First-principles data

| Formula | Symmetry | Case | Theory | Result |
|---|---|---|---|---|
| SnSc2O4 | Pnma, #62 | - | TASK | theoretical offset of the lowest direct gap above the band gap from the TASK meta-GGA 0.12 eV |
| V6HfLi2N9 | P6_322, #182 | - | r2SCAN | rigidity modulus 167 GPa; modulus of elasticity 411 GPa |
| YPtSi3 | I4mm | - | r2SCAN | formation enthalpy -0.76 eV/atom |
| TaVO5 | P4/n | - | r2SCAN+U | calculated density 5.70 g cm⁻³; decomposition energy ΔEd (compound minus competing phases) 25 meV per atom |
| VO(PO4) (vanadyl phosphate) | Imm2, #44 | - | r2SCAN | theoretical smallest direct band-gap energy Eg,dir 2.03 eV |
| NiBeAs | F-43m | - | r2SCAN | cell volume per atom 12.6 Å3/atom |
| (111)-oriented Sn4Ru3Sb3 surface | Im-3m, #229 | - | r2SCAN | surface energy per unit area 1.03 J/m^2 |
| PtIr | R-3m, #166 | - | r2SCAN | rigidity modulus 121 GPa; modulus of elasticity 323 GPa |
| Y2CS | R-3m, #166 | wavelength: 850, thickness: 600, diameter: 5, bias: 1.2, gap: HSE06, bands: hse06 | a photodiode's simulation (drift-diffusion, with HSE06's gap and carriers and r2SCAN's spectrum) | photodetector bandwidth 55.50 GHz; quantum efficiency under 850 nm illumination 100 %; product of 3 dB bandwidth and QE 55.50 GHz; saturation photocurrent density 19668.0 A/cm² |
| V3InO9 | P2_1/m, #11 | - | r2SCAN+U | calculated density 4.19 g cm⁻³; decomposition energy ΔEd (compound minus competing phases) 42 meV per atom |
| wurtzite-derived Zn2PN3 | - | - | r2SCAN | formation enthalpy -0.55 eV/atom |
| PtMnCdCuO6 | Pmma, #51 | temperature: 300 | r2SCAN+rVV10 | four-phonon scattering fraction for heat-carrying modes at 300 K from the Boltzmann transport equation with r2SCAN 5.1 %; phonon mean free path at 50% cumulative lattice thermal conductivity at 300 K (BTE, r2SCAN) 85.5 nm |